| crystal | system | method | remark | result |
|---|---|---|---|---|
| an extra C atom in amorphous W2C | in one cell, at the highest saddle of the easiest endless path, with nearby atoms W 1.92, W 1.92, W 2.07, W 2.13 Å away | r2SCAN | a learned potential made the glass; no mode is imaginary here, as the unstable one also moves the host | lowest of the three C vibrational frequencies with host atoms fixed 48 cm⁻¹; second-highest of the three vibrational frequencies of C in the frozen host 633 cm⁻¹; frequency of the highest of three localized C vibrations with the host held fixed 977 cm⁻¹ |
| C in-diffusion saddle point at the (10-11)-oriented Ru surface | 1.5 C atoms/nm², between its most stable site on the surface and that up to 2.15 Å deep | rev-vdW-DF2 | - | vibrational wavenumber of C in the frozen host (lower of two modes normal to the path) 291 cm⁻¹; wavenumber ν̃ of the higher of two localised C modes across the path in a static lattice 793 cm⁻¹ |